Simulation summary

## delta-TiN, (110) facet, 4.5 Å film
PBEsol results
near-Fermi-level density of states (DOS, window half-width ≈ 0.2 eV): 0.551 states/eV per atom

## La2Si3O9 (space group P63/m), B_Si, 1 in 6
PBE+D3 results
net spin magnetization integrated over the cell: 1 μ_B
largest atomic spin magnetic moment: 0.393 μ_B

## ordered Mg0.4Zn0.6O (space group Cm), Au_Mg (site 2 of 2), 25% Au
r²SCAN results
unit cell dimension a: 10.73 Å
unit-cell parameter b: 3.232 Å
unit-cell parameter c: 8.034 Å
average distance from the impurity site to the 4 nearest atoms: 2.275 Å
change in average atomic volume: 3.171 %

## ordered Zr0.5Ti0.5Si (space group P21/m)
PET-MAD-S 1.6 (machine-learned potential) results
volume: 16.3 Å3/atom

## Mn2Cu3 (space group C2/m), (100) surface, 3.7 Å film
PBEsol results
nearest-neighbor distance averaged over all atoms: 2.476 Å
vertical distance between the film's topmost and bottommost nuclei: 2.175 Å
separation of the closest pair of atoms: 2.455 Å

## Co3Cu3Sn2 (space group Pmm2)
rSCAN results
near-Fermi-level density of states (DOS, window half-width ≈ 0.4 eV): 0.612 states/eV per atom
degree of spin polarisation around E_F: -46.44 %
largest atomic spin magnetic moment: 1.489 μ_B

## CsSrBr2Cl (space group Pm)
PBEsol results
formation energy: -2.21 eV atom⁻¹

## LaCeNi5Cu5 (space group Amm2)
PBE results
near-Fermi-level density of states (DOS, window half-width ≈ 0.4 eV): 1.051 states/eV per atom
energy of mixing ΔE_mix (reference states: La2Ni5Cu5 and Ce2Ni5Cu5, both in space group Amm2): -4.109 meV/atom

## cubic Ba2YTaO6, (110) facet, 8.9 Å film
PBE0@PBE results
ionization potential: 6.86 eV

## NbSnS2Se2 (space group P3m1), neutral Sn-on-Se antisite (next to 3 Nb), 24-atom cell
LDA results
near-Fermi-level density of states (DOS, window half-width ≈ 0.4 eV): 0.415 states/eV per atom

## MgSn3O4, 2D sheet
SCAN results
formation energy: -1.64 eV atom⁻¹

## TiSnTeSSe2, sheet
PBEsol results
remark: doubtful: it includes the strain energy of another functional's geometry
enthalpy of mixing from the two-dimensional end members TiSnS2Se2 and TiSnTe2Se2 of the same structure type: 4.854 meV/atom

## chalcopyrite ZnGeP2 (space group I-42d), neutral Cu_i, 32-atom cell, from the pure elements
r²SCAN results
E_form: 2.12 eV

## B2 MgY (space group Pm-3m), (110) facet, 8.1 Å film
PBE results
near-Fermi-level density of states (DOS, window half-width ≈ 0.2 eV): 1.267 states/eV per atom

## SrGe2 (space group P-3m1), neutral Sr_i, 27-atom cell, Ge-rich
LAK results
remark: doubtful: it includes the strain energy of another functional's geometry
E_form: 6.03 eV

## ordered Sn0.5Si0.5O2 (space group Cmmm)
HSE06 results
calculated widest DOS gap near the Fermi level E_F: 4.020 eV
calculated energy gap between occupied and unoccupied states: 4.020 eV

## NbW2S6, Bi_S (next to 1 Nb and 2 W) in a sheet, 1 in 30
optB88-vdW results
remark: doubtful: it includes the strain energy of another functional's geometry
substitution energy: 2.76 eV

## Be (space group P63/mmc), (11-20) facet, 6.8 Å film
PBE results
surface energy: 2.07 J m-2
expt.: Be (hcp, P63/mmc): mean surface energy 1 J/m²

## L12 Pd3Pt
PBEsol results
remark: doubtful
near-Fermi-level density of states (DOS, window half-width ≈ 0.4 eV): 1.581 states/eV per atom

## Ba2LaNbO6 (space group C2/m), Sr_La, 1 in 4
r²SCAN results
remark: doubtful: it includes the strain energy of another functional's geometry
substitution energy: 3.88 eV

## MoW2S6 (space group Cm)
GFN1-xTB (tight binding) results
volume: 17.1 Å3/atom

## Co3PdGe4 (space group C2/m), (100) facet, 11.6 Å film
PBE results
nearest-neighbor distance averaged over all atoms: 2.400 Å
vertical distance between the film's topmost and bottommost nuclei: 10.36 Å
separation of the closest pair of atoms: 2.279 Å

## ordered Ge0.75Si0.25O2 (space group C2), neutral V_O (site 3 of 4), 24-atom cell
HSE06 results
calculated widest DOS gap near the Fermi level E_F: 5.634 eV
calculated energy gap between occupied and unoccupied states: 5.634 eV

## ordered Si0.5Ge0.5C (space group P-4m2), N_C (next to 4 Si), 1 in 16
HSE06 results
calculated widest DOS gap near the Fermi level E_F: 1.898 eV
calculated energy gap between occupied and unoccupied states: 0.000 eV

## ordered Mg0.75Zn0.25O (space group Pm-3m), neutral V_Mg, 32-atom cell
PBE+D3(BJ) results
remark: doubtful: the moment doesn't fit the electron count, so bands are partly filled on this k-mesh
net spin magnetization integrated over the cell: 0.847 μ_B
largest atomic spin magnetic moment: 0.053 μ_B

## MoReS3Se (space group Pm), 2D sheet, 2 layers
PBE+D3(BJ) results
near-Fermi-level density of states (DOS, window half-width ≈ 0.2 eV): 0.472 states/eV per atom

## ordered Sn0.25Si0.25Ge0.5 (space group I-42d), (110) facet, 6.3 Å film, hydrogen-capped
PBE results
calculated band-gap energy: 1.22 eV

## CrSiS3, 2D sheet
SevenNet-l3i5 (machine-learned potential) results
remark: not the ground state
formation energy: -0.66 eV atom⁻¹

## LaPd2As2 (space group Fmmm)
r²SCAN results
volume: 19.6 Å3/atom

## Zr3Ge3N8 (space group R3), Sb_Zr, 1 in 6
PBE results
remark: doubtful: it includes the strain energy of another functional's geometry
substitution energy: 5.75 eV

## zincblende CdTe (space group F-43m), (110) facet, 9.4 Å film
PBE results
calculated E_g^dir: 1.387 eV
expt.: bulk CdTe (β, F-43m): band gap 1.44 eV (300 K)

## Ca2PI (space group R-3m), (11-20) facet, 17.2 Å film
PBE0@PBE results
EA: 1.66 eV